DFT results

Crystal	Symmetry	Case	Theory	Remark	Result
diamond-cubic Ge	Fd-3m	Si on Ge's site next to interstitial H, in its lowest form at each charge	r²SCAN	-	lowest eigenvalue of the elastic dipole tensor in charge state +1, with the Fermi level at the VBM (positive for lattice expansion) 2.8 eV; intermediate principal value of the force dipole tensor (elastic dipole, positive for dilation of the crystal) in the +1 charge state, E_F at the valence band top 2.8 eV; highest principal component of the elastic dipole tensor, P_max (charge state +1, Fermi level at the valence band maximum, positive for expansion of the host) 7.3 eV
4H-carborundum	P6_3mc	vanadium substituting for Si next to a C antisite on the Si site, in its lowest form at each charge	HSE	not checked against measurements	minimum principal component of the elastic dipole tensor for q = 0 (positive = expansive) -13.3 eV; intermediate eigenvalue of the elastic dipole tensor in charge state 0 (positive for lattice expansion) -10.3 eV; largest eigenvalue of the defect force-dipole tensor at charge 0 (positive when the defect expands the lattice) -5.5 eV
alpha-quartz GeO2	P3121	interstitial Fe, in the lowest form on its migration path	r²SCAN	the supercell may bias an open shell's anisotropy; not checked against measurements	lowest eigenvalue of the elastic dipole tensor in charge state +3, with the Fermi level at the VBM (positive for lattice expansion) -4.2 eV; intermediate principal value of the force dipole tensor (elastic dipole, positive for dilation of the crystal) in the +3 charge state, E_F at the valence band top -0.1 eV; highest principal component of the elastic dipole tensor, P_max (charge state +3, Fermi level at the valence band maximum, positive for expansion of the host) 2.0 eV
cubic boron nitride	-	N vacancy next to Mg substituting for B, in its lowest form at each charge	DD-r2SCAN	not checked against measurements	lowest eigenvalue of the elastic dipole tensor in charge state -1, with the Fermi level at the VBM (positive for lattice expansion) 8.8 eV; intermediate principal value of the force dipole tensor (elastic dipole, positive for dilation of the crystal) in the -1 charge state, E_F at the valence band top 9.1 eV; highest principal component of the elastic dipole tensor, P_max (charge state -1, Fermi level at the valence band maximum, positive for expansion of the host) 29.0 eV
monoclinic ZrO2	P21/c	La on Zr's site next to a vacancy of O, in its lowest form at each charge	HSE	not checked against measurements	lowest eigenvalue of the elastic dipole tensor in charge state +1, with the Fermi level at the VBM (positive for lattice expansion) 6.3 eV; intermediate principal value of the force dipole tensor (elastic dipole, positive for dilation of the crystal) in the +1 charge state, E_F at the valence band top 12.9 eV; highest principal component of the elastic dipole tensor, P_max (charge state +1, Fermi level at the valence band maximum, positive for expansion of the host) 15.9 eV
Si2N2O	Cmc21	interstitial W, in the lowest form on its migration path	r²SCAN	the supercell may bias an open shell's anisotropy; not checked against measurements	lowest eigenvalue of the elastic dipole tensor in charge state +2, with the Fermi level at the VBM (positive for lattice expansion) -10.7 eV; intermediate principal value of the force dipole tensor (elastic dipole, positive for dilation of the crystal) in the +2 charge state, E_F at the valence band top -2.6 eV; highest principal component of the elastic dipole tensor, P_max (charge state +2, Fermi level at the valence band maximum, positive for expansion of the host) 5.3 eV
m-hafnium(IV) oxide	-	Ta substituting for Hf next to Sc substituting for Hf, in its lowest form at each charge	DD-r2SCAN	the supercell may bias an open shell's anisotropy; not checked against measurements	lowest eigenvalue of the elastic dipole tensor in charge state -1, with the Fermi level at the VBM (positive for lattice expansion) -4.8 eV; intermediate principal value of the force dipole tensor (elastic dipole, positive for dilation of the crystal) in the -1 charge state, E_F at the valence band top -2.4 eV; highest principal component of the elastic dipole tensor, P_max (charge state -1, Fermi level at the valence band maximum, positive for expansion of the host) 2.7 eV
diamond cubic elemental silicon	-	substitutional S next to substitutional Pt, in its lowest form at each charge	DD-r2SCAN	the spin is unsure	minimum principal component of the elastic dipole tensor for q = 0 (positive = expansive) -5.8 eV; intermediate eigenvalue of the elastic dipole tensor in charge state 0 (positive for lattice expansion) -5.8 eV; largest eigenvalue of the defect force-dipole tensor at charge 0 (positive when the defect expands the lattice) 3.2 eV
cassiterite (tin(IV) oxide)	-	Mo substituting for Sn, in its lowest form at each charge	r²SCAN	the supercell may bias an open shell's anisotropy; not checked against measurements	minimum principal component of the elastic dipole tensor for q = 0 (positive = expansive) -2.6 eV; intermediate eigenvalue of the elastic dipole tensor in charge state 0 (positive for lattice expansion) -2.0 eV; largest eigenvalue of the defect force-dipole tensor at charge 0 (positive when the defect expands the lattice) -0.5 eV
α-quartz SiO2	P3221	Zr on Si's site next to interstitial Na, in its lowest form at each charge	HSE	not checked against measurements	lowest eigenvalue of the elastic dipole tensor in charge state +1, with the Fermi level at the VBM (positive for lattice expansion) 1.9 eV; intermediate principal value of the force dipole tensor (elastic dipole, positive for dilation of the crystal) in the +1 charge state, E_F at the valence band top 4.1 eV; highest principal component of the elastic dipole tensor, P_max (charge state +1, Fermi level at the valence band maximum, positive for expansion of the host) 14.4 eV
wurtzite gallium mononitride	-	interstitial N next to Si substituting for Ga, in its lowest form at each charge	r²SCAN	not checked against measurements	lowest eigenvalue of the elastic dipole tensor in charge state +1, with the Fermi level at the VBM (positive for lattice expansion) 4.8 eV; intermediate principal value of the force dipole tensor (elastic dipole, positive for dilation of the crystal) in the +1 charge state, E_F at the valence band top 6.7 eV; highest principal component of the elastic dipole tensor, P_max (charge state +1, Fermi level at the valence band maximum, positive for expansion of the host) 16.2 eV
wurtzite aluminium nitride	P6_3mc	Hf substituting for Al next to C substituting for N, in its lowest form at each charge	DD-r2SCAN	not checked against measurements	lowest eigenvalue of the elastic dipole tensor in charge state +1, with the Fermi level at the VBM (positive for lattice expansion) 13.2 eV; intermediate principal value of the force dipole tensor (elastic dipole, positive for dilation of the crystal) in the +1 charge state, E_F at the valence band top 16.0 eV; highest principal component of the elastic dipole tensor, P_max (charge state +1, Fermi level at the valence band maximum, positive for expansion of the host) 16.0 eV
β-Ga2O3	C2/m	Sn on Ga's site next to Zn on Ga's site, in its lowest form at each charge	HSEsol	not checked against measurements	minimum principal component of the elastic dipole tensor for q = 0 (positive = expansive) 9.8 eV; intermediate eigenvalue of the elastic dipole tensor in charge state 0 (positive for lattice expansion) 11.5 eV; largest eigenvalue of the defect force-dipole tensor at charge 0 (positive when the defect expands the lattice) 12.5 eV
wurtzite zinc monoxide	P6_3mc	Zn vacancy next to Ga substituting for Zn, in its lowest form at each charge	HSEsol	not checked against measurements	lowest eigenvalue of the elastic dipole tensor in charge state -1, with the Fermi level at the VBM (positive for lattice expansion) -0.6 eV; intermediate principal value of the force dipole tensor (elastic dipole, positive for dilation of the crystal) in the -1 charge state, E_F at the valence band top 0.5 eV; highest principal component of the elastic dipole tensor, P_max (charge state -1, Fermi level at the valence band maximum, positive for expansion of the host) 0.7 eV
cubic BAs	F-43m	As on B's site next to Si on B's site, in its lowest form at each charge	r²SCAN	not checked against measurements	minimum principal component of the elastic dipole tensor for q = 0 (positive = expansive) 19.2 eV; intermediate eigenvalue of the elastic dipole tensor in charge state 0 (positive for lattice expansion) 28.8 eV; largest eigenvalue of the defect force-dipole tensor at charge 0 (positive when the defect expands the lattice) 32.9 eV
zinc-blende gallium monophosphide	-	Ga vacancy next to S substituting for P, in its lowest form at each charge	r²SCAN	not checked against measurements	lowest eigenvalue of the elastic dipole tensor in charge state -2, with the Fermi level at the VBM (positive for lattice expansion) -6.4 eV; intermediate principal value of the force dipole tensor (elastic dipole, positive for dilation of the crystal) in the -2 charge state, E_F at the valence band top -6.4 eV; highest principal component of the elastic dipole tensor, P_max (charge state -2, Fermi level at the valence band maximum, positive for expansion of the host) -5.8 eV